{"formula": "intermetallic LaRh2", "sg": "P63/mmc, no. 194", "xc": "GGA-PBEsol", "formation energy [eV per atom]": -0.61}
{"formula": "FH5K3Sc", "sg": "P1, no. 1", "xc": "evGW0@PBEsol", "theoretical band gap [eV]": 6.72}
{"formula": "intermetallic Pt2Au19Cu14", "sg": "P-1, no. 2", "case": "middle dopant pair", "xc": "r2SCAN+SOC", "density of states within about 0.4 eV of the Fermi level [states/eV per atom]": 0.306}
{"formula": "CuS2SeY4", "sg": "P2/m, no. 10", "case": "scandium atom occupying an yttrium lattice site (next to 2 Cu, 3 S and 1 Se), site fraction 1/16", "xc": "GGA-PBEsol", "density of states within about 0.4 eV of the Fermi level [states/eV per atom]": 0.522}